Compound	Space group	Case	Functional	Maximum phonon frequency at Γ (simulation cell) [cm-1]	E_strain [meV per atom]	Uniaxial stress (tension positive) [GPa]
MnPtF6	R-3	+2% uniaxial strain along [11-20]	PET-OMat-S (machine-learned potential)	605.9	0.437	0.504